## monoclinic hafnia, vacant oxygen site neighboring a strontium atom occupying a hafnium lattice site, on the O site with 3 Hf neighbours at a mean 2.08 Å, net spin 1 μB at charge -1 and 0 μB at charge -2
DD-r²SCAN results
remark: such values missed their lab check
vertical optical emission energy, conduction band to defect, charge -1 before capture: 0.14 eV
Franck-Condon photoionization energy for electron release from charge -2: 2.14 eV

## anatase (titania), yttrium atom occupying a titanium lattice site, net spin 1 μB at charge 0 and 0 μB at charge -1
HSE06 results
remark: the same atoms are lower as another defect; such energies were too low in their lab check
vertical optical emission energy, conduction band to defect, charge 0 before capture: 1.14 eV

## monoclinic ZrO2 (P21/c), Au on Zr's site, net spin 1 μB at charge +2 and 0 μB at charge +1, in a metastable form at charge +1
HSE06 results
remark: such energies were too low in their lab check
vertical optical emission energy, conduction band to defect, charge +2 before capture: 3.74 eV

## sapphire (aluminum oxide), tantalum atom occupying an aluminum lattice site, net spin 0 μB at charge +2 and 1 μB at charge +1
HISS results
remark: such values missed their lab check
vertical optical emission energy, conduction band to defect, charge +2 before capture: 3.22 eV
Franck-Condon photoionization energy for electron release from charge +1: 5.80 eV
vertical luminescence energy for valence-band hole capture, initial defect charge +1: 3.64 eV
optical ionization energy (vertical) for hole detrapping from charge +2: 6.22 eV